crystal; space group; case; method; d_NN(V) at the dislocation core, q = +1 [Å]; Loewdin partial charge of the vanadium atom at the dislocation core, for overall defect charge +1 [e]; Hirshfeld magnetic moment of V at the dislocation core in charge state +1 [μ_B]; distance of the lowest-energy site from the dislocation core centre, charge state +1 [Å]; excess Voronoi volume of its most stable site in the clean dislocation core, for charge state +1 [%]
elemental silicon; Fd-3m, no. 227; V interstitial at the perfect screw dislocation, Burgers vector 1/2⟨110⟩, line along ⟨110⟩, core structure: glide set, reconstructed with a double period, one defect per 15.4 Å of line; r2SCAN; 2.60; 0.70; 2.76; 1.4; 4.1